| Compound | Functional | Birefringence at 248 nm from the HSE06 band structure | HSE06 refractive index at 248 nm |
|---|---|---|---|
| kesterite-type Ag2ZnGeS4 | HSE06 hybrid DFT | 0.175 | 2.92 |